Compound & Space group & System & Method & Remark & Work function [eV] & experimental value \\
\hline
NiTe & R3m & atomically thin sheet, 2L & r2SCAN+D3(BJ) & - & 4.72 & - \\
BaGaAl & P$\bar{6}$m2 & (11$\bar{2}$0) surface plane, d$_{slab}$ = 4.4 Å & PBEsol+D3(BJ) & - & 2.89 & - \\
YZrCo$_2$ & P4/mmm & (110) surface plane, d$_{slab}$ = 9.0 Å & LDA & - & 3.78 & - \\
Ni$_3$Si$_4$ & R$\bar{3}$m & (11$\bar{2}$0) surface plane, d$_{slab}$ = 9.0 Å & PBEsol & - & 4.96 & - \\
PdZrWSe$_6$ & Cm & atomically thin sheet, 1-layer slab & r2SCAN+D3(BJ) & doubtful & 5.62 & - \\
MgSc$_2$Au$_4$In & - & (11$\bar{2}$0)-oriented slab, ≈12-Å-thick layer, film plane {110} in the underlying cubic frame & r2SCAN & - & 4.02 & - \\
BaScZn$_2$ & P4/mmm & (110) surface plane, d$_{slab}$ = 7.5 Å & r2SCAN & - & 2.82 & - \\
Mo$_2$C & P$\bar{3}$1m & (10$\bar{1}$0) surface plane, d$_{slab}$ = 18.0 Å & HISS & - & 4.58 & Mo2C (phase not stated): work function = 4.74 eV \\